Calculated properties

amorphous SiO2 with a methylated surface, used as a model of SiOCH, having 2.8 Si-CH3 and 1.4 OH per square nanometer, reaction [CHO2]* + Ru(tmm)(CO)3 → [CHO2]Ru(tmm)(CO)2* + CO (Ru(tmm)(CO)3 = tricarbonyl(trimethylenemethane)ruthenium) at a full inhibitor layer of HCOOH (bound by HCOOH + OH* → CHO2* + H2O; 1.4 per nm²), 1.45 nm² cell / ωB97M-V//r2SCAN+rVV10 (remark: not checked against measurements; an unconfirmed saddle; one patch of a glass that a learned potential made; the slab may have a lower form) / transition-state energy (relative to the separated reactants) 1.36 eV / activation barrier (from the adsorbed state) 1.92 eV
hydroxylated monoclinic ZrO2 (-111) surface with a bridging OH density of 4.5 nm⁻², reaction O-H* + Hf(MeCp)2Me(OMe) → O-Hf(MeCp)2Me* + MeOH (Hf(MeCp)2Me(OMe) = methoxo(methyl)bis(methylcyclopentadienyl)hafnium), 1.33 nm² cell / HSE06-D3(BJ)//r2SCAN+rVV10 (remark: r2SCAN+rVV10 missed its lab check on barriers; a lower path may exist) / transition-state energy (relative to the separated reactants) -1.27 eV
bare Ru(0001) slab, reaction Ru(chd)(CO)3 → C9H7O3Ru* + H* (by C-H scission; Ru(chd)(CO)3 = tricarbonyl(1,3-cyclohexadiene)ruthenium) at a full inhibitor layer of butanethiol (bound by BuSH → C4H9S* + ½ H2; 5.7 per nm²), 1.57 nm² cell / r2SCAN+rVV10 (remark: not checked against measurements; from a constrained structure, not a true saddle) / transition-state energy (relative to the separated reactants) 5.21 eV / activation barrier (from the adsorbed state) 5.68 eV / shift of the transition-state energy by the inhibitor (inhibited less uninhibited surface, each at its best site) 8.19 eV
pristine (100) surface of TiN, reaction Mo(PhEt)2 → C16H19Mo* + H* (by C-H scission, on the surface's metal atoms; Mo(PhEt)2 = bis(ethylbenzene)molybdenum) at a full inhibitor layer of aniline (bound by aniline → C6H6N* + ½ H2; 4.5 per nm²), 1.78 nm² cell / rev-vdW-DF2//r2SCAN+rVV10 (remark: not checked against measurements; a structure isn't fully relaxed; from a constrained structure, not a true saddle) / transition-state energy (relative to the separated reactants) 3.96 eV / activation barrier (from the adsorbed state) 4.59 eV / shift of the transition-state energy by the inhibitor (inhibited less uninhibited surface, each at its best site) 3.77 eV
a-Al2O3 (7.2 OH/nm²), reaction O-H* + MoCl5 → O-MoCl4* + HCl at a full inhibitor layer of HCOOH (bound by HCOOH + OH* → CHO2* + H2O; 4.5 per nm²), less one molecule per cell,, 1.11 nm² cell / HSE06-D3(BJ)//r2SCAN+rVV10 (remark: not checked against measurements; one patch of a glass that a learned potential made; the slab has a lower form) / transition-state energy (relative to the separated reactants) 0.52 eV / activation barrier (from the adsorbed state) 2.11 eV / shift of the transition-state energy by the inhibitor (inhibited less uninhibited surface, each at its best site) 1.97 eV / reaction energy (from the separated reactants to the adsorbed products) -1.08 eV / reaction energy (from the separated reactants to the separated products) -0.57 eV
bare Mo(110), reaction [C4H9S]* + Mo(MeCp)(CO)2(NO) → [C4H9S]Mo(MeCp)(CO)(NO)* + CO (Mo(MeCp)(CO)2(NO) = dicarbonyl(methylcyclopentadienyl)(nitrosyl)molybdenum) at a full inhibitor layer of butanethiol (bound by BuSH → C4H9S* + ½ H2; 5.9 per nm²), 1.54 nm² cell / rev-vdW-DF2//r2SCAN+rVV10 (remark: not checked against measurements; from a constrained structure, not a true saddle) / transition-state energy (relative to the separated reactants) 5.24 eV / activation barrier (from the adsorbed state) 5.62 eV
bare W(110) slab, reaction HfCp(NMe2)3 → Hf(C5H5)(NMe2)2* + NMe2* (HfCp(NMe2)3 = (cyclopentadienyl)tris(dimethylamido)hafnium) at a full inhibitor layer of ethanethiol (bound by EtSH → C2H5S* + ½ H2; 6.1 per nm²), less one molecule per cell,, 1.48 nm² cell / rev-vdW-DF2//r2SCAN+rVV10 (remark: not checked against measurements; from a constrained structure, not a true saddle; the inhibitors move aside, over an unknown barrier) / transition-state energy (relative to the separated reactants) 3.07 eV / activation barrier (from the adsorbed state) 3.41 eV / shift of the transition-state energy by the inhibitor (inhibited less uninhibited surface, each at its best site) 5.45 eV
beta-Si3N4 (0001) with 6.0 OH and 6.0 NH groups per nm², reaction O-H* + Ru(EtCp)2 → O-Ru(EtCp)* + EtCpH (Ru(EtCp)2 = bis(ethylcyclopentadienyl)ruthenium) at a full inhibitor layer of (dimethylamino)trimethylsilane (bound by SiMe3(NMe2) + H* → SiC3H9* + C2H7N; 2.0 per nm²), less one molecule per cell,, 1.50 nm² cell / HSE06-D3(BJ)//r2SCAN+rVV10 (remark: not checked against measurements; from a constrained structure, not a true saddle; the slab has a lower form) / transition-state energy (relative to the separated reactants) 0.26 eV / activation barrier (from the adsorbed state) 1.43 eV / shift of the transition-state energy by the inhibitor (inhibited less uninhibited surface, each at its best site) -0.72 eV
a-HfO2 (6.7 OH/nm²), reaction O-H* + HfCl4 → O-HfCl3* + HCl at a full inhibitor layer of iodoethane (bound by EtI → C2H5* + I*; 1.7 per nm²), less one molecule per cell,, 1.19 nm² cell / ωB97M-V//r2SCAN+rVV10 (remark: not checked against measurements; one patch of a glass that a learned potential made) / transition-state energy (relative to the separated reactants) -0.99 eV / activation barrier (from the adsorbed state) 1.67 eV / shift of the transition-state energy by the inhibitor (inhibited less uninhibited surface, each at its best site) 0.61 eV / reaction energy (from the separated reactants to the adsorbed products) -1.73 eV / reaction energy (from the separated reactants to the separated products) -1.19 eV
pristine (100) surface of TiC, reaction MoF6 → MoF4* + F* + F* (in which further bonds part too), 1.21 nm² cell / optB88-vdW//r2SCAN+rVV10 (remark: r2SCAN+rVV10 missed its lab check on barriers; a lower path may exist; other bonds change too; the saddle covers only part of the step; the saddle may be that of another motion) / transition-state energy (relative to the separated reactants) -3.26 eV / largest barrier from a minimum on the path itself 0.01 eV
Cu2O(100) slab with 5.6 bridge-bonded OH per nm² (native Cu oxide model), reaction [C6H6N]* + Ru(EtCp)2 → EtCp* + [C6H6N]Ru(EtCp) (Ru(EtCp)2 = bis(ethylcyclopentadienyl)ruthenium) at a full inhibitor layer of aniline (bound by aniline + OH* → C6H6N* + H2O; 4.2 per nm²), 1.43 nm² cell / r2SCAN+rVV10 (remark: not checked against measurements; a surface atom is drawn up, over an unknown barrier; from a constrained structure, not a true saddle) / transition-state energy (relative to the separated reactants) 4.77 eV / activation barrier (from the adsorbed state) 5.47 eV
clean (001) surface of C54-type TiSi2, reaction HfCl4 → HfCl3* + Cl* at a full inhibitor layer of aniline (bound by aniline → C6H6N* + H*; 4.5 per nm²), 1.57 nm² cell / optB88-vdW//r2SCAN+rVV10 (remark: not checked against measurements; from a constrained structure, not a true saddle; the inhibitors move aside, over an unknown barrier; the slab has a lower form; the top may be a constrained point on the way into the layer) / transition-state energy (relative to the separated reactants) 2.29 eV / shift of the transition-state energy by the inhibitor (inhibited less uninhibited surface, each at its best site) 5.51 eV